Calculated properties

| formula | space group | case | method | result |
|---|---|---|---|---|
| AuAl | Pnma | (100) surface, 15.5 Å film | PBEsol | density of states within about 0.2 eV of the Fermi level 0.280 states/eV per atom |
| Mg3Pt7 | - | (100) film, about 14 Å thick ({110} on the underlying cubic axes), with Cd for the outermost Mg | PBEsol | calculated band gap 0.00 eV |
| Sc4Ir2In | R-3m | Pt substituting for Ir, 1 in 8 | BEEF-vdW | density of states within about 0.4 eV of the Fermi level 0.637 states/eV per atom |
| Sr2Pd5AuGa2 | P4mm | - | r2SCAN | density of states within about 0.4 eV of the Fermi level 0.338 states/eV per atom |
| SrAsH | R3m, #160 | neutral strontium monovacancy, 36-atom cell, from the pure elements | PBEsol | formation energy 4.86 eV |
| TiAu2 | I4/mmm, #139 | - | r²SCAN+D3(BJ)-ATM | formation energy -0.48 eV per atom |
| NaScAg2Cl6 | R3, #146 | mercury dopant on a silver site (site 2 of 2), 1 in 8 | PET-OMat-S+D3(BJ) (machine-learned potential) | substitution energy 0.71 eV |
| AgCuAu2Sn2 | Cmme | (010) surface, 13.3 Å film | PBEsol | work function 4.59 eV |